First-principles data

1. La2Pd6B [P-3m1, trigonal], (0001) surface plane, 5.3-Å-thick slab: GAM (remark: doubtful: it includes the strain energy of another functional's geometry) surface energy 0.68 J m-2
2. Zr3IrGa5 [P-62m, hexagonal], (10-10) surface plane, 23.0-Å-thick slab: HISS (remark: doubtful: it includes the strain energy of another functional's geometry) surface energy 1.61 J m-2
3. bismuth manganite [Pnma, orthorhombic], (100) surface plane, 5.6-Å-thick slab: CHGNet 0.3.0 (machine-learned potential) surface energy 0.30 J m-2
4. TiPtAuCu [I-4m2, tetragonal], (100) surface plane, 7.8-Å-thick slab: DFT (r2SCAN) surface energy 1.89 J m-2
5. Ru2Pt2NiAl5 [P4/mmm, tetragonal], (110) surface plane, 8.6-Å-thick slab: MACE-MPA-0 (machine-learned potential) surface energy 1.59 J m-2
6. TlNbOF4 [C2, monoclinic], (100) surface plane, 13.9-Å-thick slab: HISS (remark: doubtful: it includes the strain energy of another functional's geometry) surface energy 0.10 J m-2
7. alpha-cristobalite beryllium fluoride [P41212, tetragonal], (001) surface plane, 5.0-Å-thick slab: TPSS (remark: doubtful: it includes the strain energy of another functional's geometry) surface energy 0.71 J m-2
8. MgZr2Ir3 [P4/mmm, tetragonal], (101) surface plane, 12.4-Å-thick slab: DFT (LDA) (remark: doubtful: it includes the strain energy of another functional's geometry) surface energy 2.50 J m-2
9. Ca2Pd3Sb2 [C2/m, monoclinic], (100) surface plane, 5.0-Å-thick slab: hybrid DFT (HSE06) (remark: doubtful: it includes the strain energy of another functional's geometry) surface energy 0.77 J m-2
10. Hf2IrSi2 [P4/mbm, tetragonal], (100) surface plane, 12.4-Å-thick slab: r²SCAN+SOC (remark: doubtful: it includes the strain energy of another functional's geometry) surface energy 2.14 J m-2
11. PdHg [P213, cubic], (110) surface plane, 11.0-Å-thick slab: DFT (r2SCAN) surface energy 0.83 J m-2
12. Ca3Mg2In3 [Immm, orthorhombic], (010) surface plane, 4.9-Å-thick slab: hybrid DFT (HSE06) (remark: doubtful: it includes the strain energy of another functional's geometry) surface energy 0.49 J m-2
13. Zr2AuB2 [Cmmm, orthorhombic], (110) surface plane, 6.1-Å-thick slab: hybrid DFT (HSE06) (remark: doubtful: it includes the strain energy of another functional's geometry) surface energy 2.70 J m-2
14. HT-TiPtGe [Pnma], (001) surface, 15.0 Å film: MACE-MPA-0 (machine-learned potential) surface energy 1.75 J m-2
15. Mg2PtPd3 [Cmmm, orthorhombic], (010) surface plane, 18.2-Å-thick slab: optPBE-vdW (remark: doubtful: it includes the strain energy of another functional's geometry) surface energy 1.40 J m-2
16. MgHg2SeTe2 [Cm, monoclinic], (010) surface plane, 4.5-Å-thick slab: MS0 (remark: doubtful: it includes the strain energy of another functional's geometry) surface energy 0.17 J m-2
17. PbSn4S5 [I4, tetragonal], (100) surface plane, 13.7-Å-thick slab: r²SCAN+SOC (remark: doubtful: it includes the strain energy of another functional's geometry) surface energy 0.10 J m-2
18. SrPd4Bi2 [P42/mnm], (100) surface, 12.3 Å film: hybrid DFT (HSE06) (remark: doubtful: it includes the strain energy of another functional's geometry) surface energy 0.69 J m-2
19. Au8CuGe2 [C2/m, monoclinic], (010) surface plane, 5.3-Å-thick slab: hybrid DFT (HSE06) (remark: doubtful: it includes the strain energy of another functional's geometry) surface energy 0.73 J m-2
20. In3AlAs2Sb2 [P3m1, trigonal], (11-20) surface plane, 6.6-Å-thick slab: DFT (PBEsol) surface energy 0.41 J m-2
21. MoPd8 [I4/mmm], (100) surface, 8.2 Å film: MEAM (force field) surface energy 1.77 J m-2
22. Cu2Al [Cmcm, orthorhombic], (001) surface plane, 4.2-Å-thick slab: EAM (force field) surface energy 1.18 J m-2
23. titanium [R-3m, rhombohedral], (11-20) surface plane, 7.2-Å-thick slab: HSE12s (remark: doubtful: it includes the strain energy of another functional's geometry) surface energy 2.08 J m-2; vs experiment: Ti (P63/mmc): mean surface energy 1.7 J/m²
24. Mg2Ag3In [P-3m1, trigonal], (11-20) surface plane, 4.7-Å-thick slab: DFT (r2SCAN) surface energy 0.79 J m-2
25. RbK2I3 [Immm, orthorhombic], (010) surface plane, 10.7-Å-thick slab: PET-OMat-S (machine-learned potential) surface energy 0.07 J m-2
26. MgScNiCu [F-43m, cubic], (110) surface plane, 8.8-Å-thick slab: PET-OMat-S (machine-learned potential) surface energy 1.17 J m-2
27. Pt2GeSi [Pmma, orthorhombic], (100) surface plane, 9.8-Å-thick slab: DFT (PBEsol) surface energy 0.76 J m-2
28. La3Zn2Al [P4/mmm, tetragonal], (110) surface plane, 7.8-Å-thick slab: PET-OMat-S (machine-learned potential) surface energy 0.73 J m-2
29. CoRhAs2 [P21/m, monoclinic], (010) surface plane, 7.0-Å-thick slab: DFT (PBEsol) surface energy 1.41 J m-2
30. Zr5NbC6 [C2/m, monoclinic], (010) surface plane, 9.8-Å-thick slab: r²SCAN+SOC (remark: doubtful: it includes the strain energy of another functional's geometry) surface energy 3.31 J m-2
31. MgBe2N2 [P-3m1, trigonal], (10-11) surface plane, 11.4-Å-thick slab: PBEsol+D3 (remark: doubtful: it includes the strain energy of another functional's geometry) surface energy 2.03 J m-2
32. Co2Ge [Pnma], (100) surface, 4.9 Å film: DFT (PBEsol) surface energy 1.65 J m-2